DFT results

Within MACE-MPA-0+D3(BJ) (machine-learned potential), PtSnS3Se in Cm is found to have a bulk elastic modulus of 52 GPa.
Within MACE-MPA-0 (machine-learned potential), Pt6YSb in P4/mmm is found to have a bulk elastic modulus of 197 GPa.
V2MoFe in Fm-3m was studied in DFT-HSE06, where its bulk elastic modulus equals 249 GPa.
Within DFT-PBEsol, PbB2Se3S in C2 is found to have a bulk elastic modulus of 47 GPa.
ordered W0.5Mo0.5Rh in P4/mmm was studied in PET-OMat-S (machine-learned potential), where its bulk elastic modulus equals 270 GPa.
Within SevenNet-l3i5 (machine-learned potential), ZnCuAuRh in Pmmm is found to have a bulk elastic modulus of 151 GPa.
ZnGePSb in Cc was studied in CAM-B3LYP, where its bulk elastic modulus equals 68 GPa.
Within DFT-PBEsol, thortveitite (scandium disilicate) is found to have a bulk elastic modulus of 167 GPa.
Within Stillinger-Weber (force field), ZnCd4S3Se2 in Imm2 is found to have a bulk elastic modulus of 62 GPa.
Within PET-OMAD-S (machine-learned potential), Al4NAs2Bi in I-4 is found to have a bulk elastic modulus of 78 GPa.
HfZrB2 in P4/mmm was studied in DFT (LDA), where its bulk elastic modulus equals 186 GPa.
ordered W0.625Mo0.375 in P-4m2 was studied in DFT-PBEsol, where its bulk elastic modulus equals 301 GPa.